Calculated properties

Compound & System & Theory & Remark & Result \\
\hline
polar dissociation of an isolated P(SiH₃)₂ molecule to P(SiH₃)⁻ and SiH₃⁺ by electron impact & - & PBE0-D3(BJ)//ωB97X-D3(BJ) & not checked against measurements & 0 K thermochemical limit for the reaction 9.51 eV \\
zinc-blende InAs & substitutional B impurity at the As site & r²SCAN+rVV10 & - & no. of unpaired e⁻ (charge 0) 0.0; no. of unpaired e⁻ (charge -1) 1; no. of unpaired e⁻ (charge -2) 0.0; B local moment for q = -1 (PAW sphere) 0.07 Bohr magnetons \\